Simulation summary

B2GP-PLYP-D3(BJ)//ωB97X-D3(BJ) predicts that gaseous GaCpMe (name: (cyclopentadienyl)(methyl)gallium) (remark: not checked against measurements) has a vertical ionization energy of 6.77 eV, an adiabatic ionization energy of 5.34 eV, a vertical electron affinity of 0.80 eV, an adiabatic electron affinity (the anion is rearranged) of 1.65 eV and an anion vertical detachment energy (the anion is rearranged) of 2.31 eV. ωB97M-V//ωB97X-D3(BJ) gives gaseous Nb(NtBu)Br3 (name: tribromo(tert-butylimido)niobium) (remark: not checked against measurements) a vertical ionization energy of 9.72 eV, an adiabatic ionization energy of 9.26 eV, a vertical electron affinity of 1.47 eV, an adiabatic electron affinity of 2.01 eV and an anion vertical detachment energy of 2.40 eV. r²SCAN-D4//ωB97X-D3(BJ) predicts that gaseous Ru(C4H6)(CO)3 (name: (butadiene)tricarbonylruthenium) (remark: not checked against measurements) has a vertical ionization energy of 8.37 eV, an adiabatic ionization energy of 7.73 eV, an adiabatic electron affinity (the anion is rearranged) of 0.73 eV and an anion vertical detachment energy (the anion is rearranged) of 2.41 eV. CCSD(T)//ωB97X-D3(BJ) gives gaseous Zn(NCO) (name: (isocyanato)zinc) (remark: not checked against measurements) a vertical ionization energy of 9.15 eV, an adiabatic ionization energy of 8.87 eV, a vertical electron affinity of 2.02 eV, an adiabatic electron affinity of 2.28 eV and an anion vertical detachment energy of 2.84 eV. CCSD(T)//ωB97X-D3(BJ) predicts that gaseous AlBrI (name: bromoiodoaluminium) (remark: not checked against measurements) has a vertical ionization energy of 8.14 eV, a vertical electron affinity of 1.99 eV, an adiabatic electron affinity of 2.59 eV and an anion vertical detachment energy of 3.03 eV. B2GP-PLYP-D3(BJ)//ωB97X-D3(BJ) gives gaseous FeH2(CO)2 (name: dicarbonyldihydridoiron) (remark: not checked against measurements) a vertical ionization energy of 9.16 eV, an adiabatic ionization energy (the cation is rearranged) of 6.56 eV and an adiabatic electron affinity of 1.58 eV. r²SCAN-D4//ωB97X-D3(BJ) predicts that gaseous B(SiCl3)Cl2 (name: dichloro(trichlorosilyl)borane) (remark: not checked against measurements) has a vertical ionization energy of 10.17 eV, an adiabatic ionization energy of 9.59 eV, a vertical electron affinity of 1.20 eV, an adiabatic electron affinity of 1.73 eV and an anion vertical detachment energy of 2.17 eV. PBE0-D3(BJ)//ωB97X-D3(BJ) predicts that gaseous ZnFCl (name: chlorofluorozinc) has a vertical ionization energy of 11.99 eV.